Calculated properties

We ran r2SCAN+rVV10 on orthorhombic VBaTlO4 (Pnma) and found that its shear modulus is 23 GPa and its elastic modulus (E) is 60 GPa.

We ran r2SCAN+rVV10 on rhombohedral InBi2Te4 (R-3m) and found that its atomic volume is 33.3 Å³/atom.